{"compound": "HfGeO4 (hafnium germanate)", "space_group": "I4_1/a", "system": "vanadium atom occupying a Ge lattice site, 1 in every 4 substituted", "method": "r²SCAN", "a-axis lattice constant [angstrom]": 4.869, "c-axis length [angstrom]": 10.50, "avg. dopant–NN distance (4 neighbors) [angstrom]": 1.811, "per-atom volume change ΔV/V_0 [%]": 0.403}
{"compound": "chalcostibite copper antimony disulfide", "system": "Ti atom occupying a Cu lattice site, doped with 12.5% titanium", "method": "r²SCAN", "a-axis lattice constant [angstrom]": 6.179, "lattice parameter b [angstrom]": 3.809, "c-axis length [angstrom]": 14.31, "avg. dopant–NN distance (4 neighbors) [angstrom]": 2.427, "per-atom volume change ΔV/V_0 [%]": 0.224}
{"compound": "Ti5VC3N3", "space_group": "Pm", "system": "P atom occupying a N lattice site (next to 5 Ti and 1 V), 1 in every 6 substituted", "method": "r²SCAN", "a-axis lattice constant [angstrom]": 4.347, "lattice parameter b [angstrom]": 4.321, "c-axis length [angstrom]": 6.820, "avg. dopant–NN distance (6 neighbors) [angstrom]": 2.315, "per-atom volume change ΔV/V_0 [%]": 5.338}
{"compound": "Na2BiSbTe4", "space_group": "P2/m", "method": "r²SCAN", "a-axis lattice constant [angstrom]": 7.695, "lattice parameter b [angstrom]": 4.443, "c-axis length [angstrom]": 8.005}
{"compound": "Ag2CuPSe4", "space_group": "I-4", "system": "As substituting for P, 1 in 5", "method": "r²SCAN", "a-axis lattice constant [angstrom]": 5.943, "c-axis length [angstrom]": 10.66, "avg. dopant–NN distance (4 neighbors) [angstrom]": 2.386, "per-atom volume change ΔV/V_0 [%]": 0.878}
{"compound": "Ag2ZnGeTe4", "space_group": "I-4", "system": "Ga substituting for Ge, 1 in 4", "method": "r²SCAN", "a-axis lattice constant [angstrom]": 6.318, "c-axis length [angstrom]": 12.20, "avg. dopant–NN distance (4 neighbors) [angstrom]": 2.630, "per-atom volume change ΔV/V_0 [%]": -0.351}
{"compound": "Co2FeSi", "space_group": "Fm-3m", "system": "Ga atom occupying a Fe lattice site, 1 in every 8 substituted", "method": "r²SCAN", "a-axis lattice constant [angstrom]": 5.600, "avg. dopant–NN distance (8 neighbors) [angstrom]": 2.448, "per-atom volume change ΔV/V_0 [%]": 0.007}
{"compound": "TiNbGaC", "space_group": "P-3m1", "method": "r²SCAN", "a-axis lattice constant [angstrom]": 3.101, "c-axis length [angstrom]": 13.51}
{"compound": "Pd5Au6", "space_group": "C2/m", "system": "Cd atom occupying a Pd lattice site (next to 6 Au and 6 Pd), 1 in every 15 substituted", "method": "r²SCAN", "a-axis lattice constant [angstrom]": 8.129, "lattice parameter b [angstrom]": 10.64, "c-axis length [angstrom]": 4.719, "avg. dopant–NN distance (12 neighbors) [angstrom]": 2.843, "per-atom volume change ΔV/V_0 [%]": 0.751}
{"compound": "CaV3Sb4", "space_group": "Fmmm", "method": "r²SCAN", "a-axis lattice constant [angstrom]": 5.602, "lattice parameter b [angstrom]": 9.755, "c-axis length [angstrom]": 24.12}
{"compound": "Y4SnC2Bi", "space_group": "P-6m2", "method": "r²SCAN", "a-axis lattice constant [angstrom]": 3.666, "c-axis length [angstrom]": 15.57, "ρ_calc [g/cm³]": 6.482, "average nearest-neighbor distance [angstrom]": 2.700, "shortest nearest-neighbor distance [angstrom]": 2.477}
{"compound": "BaNiCu2", "space_group": "R-3m", "system": "Pd substituting for Cu, 1 in 16", "method": "r²SCAN", "a-axis lattice constant [angstrom]": 4.191, "c-axis length [angstrom]": 16.32, "avg. dopant–NN distance (6 neighbors) [angstrom]": 2.530, "per-atom volume change ΔV/V_0 [%]": 0.562}
{"compound": "HfTi2VO8", "space_group": "Cm", "method": "r²SCAN", "a-axis lattice constant [angstrom]": 12.34, "lattice parameter b [angstrom]": 3.822, "c-axis length [angstrom]": 6.598}
{"compound": "alpha-SnSe", "space_group": "Pnma", "system": "Ag substituting for Sn, 1 in 16", "method": "r2SCAN+rVV10", "a-axis lattice constant [angstrom]": 11.48, "lattice parameter b [angstrom]": 4.083, "c-axis length [angstrom]": 4.597, "avg. dopant–NN distance (3 neighbors) [angstrom]": 2.612, "per-atom volume change ΔV/V_0 [%]": -0.790}
{"compound": "WTiSn2S8", "space_group": "C2/m", "method": "r²SCAN", "a-axis lattice constant [angstrom]": 12.50, "lattice parameter b [angstrom]": 7.462, "c-axis length [angstrom]": 6.915}
{"compound": "V3Mo2Rh", "space_group": "P4/mmm", "method": "r²SCAN", "a-axis lattice constant [angstrom]": 3.045, "c-axis length [angstrom]": 9.113}